Simulation summary

Task: estimate the LDA+U result for Ni2Ge3O8 [Cmce].
Answer: spin-spiral wave vector magnitude q from the generalized Bloch theorem 206 ° per nm